Computed values

a (001)-oriented Nb3Se5Cl7 surface (P2_1/m) (top layer Se, then Nb, 2 Cl, 2 Cl and Cl, from the bulk band edges) was studied in r²SCAN+rVV10, where its electron affinity equals 4.9 eV. Within r²SCAN with HSE06 band edges, V_{Se} in Mg5Se4S (Immm) (4j site at (0.5, 0, 0.3)) (remark: further charges may be stable) is found to have an unpaired-electron count n_unp at a net charge of +2 of 0.00, an unpaired-electron count n_unp at a net charge of +1 of 1 and an unpaired-electron count n_unp at a net charge of 0 of 0.00. Within DFT-HSE06, a (110)-oriented CaPd3Ti4O12 surface (Im-3) (top layer 2 O, then O, from the bulk band edges) is found to have an ionisation energy of 6.8 eV. Within r²SCAN+rVV10, a (001)-oriented potassium monophosphide surface (P2_12_12_1) (top layer K, then P) (remark: The ionisation energy lies outside the usual range, so it may be wrong) is found to have a surface energy per unit area of 0.3 J m-2.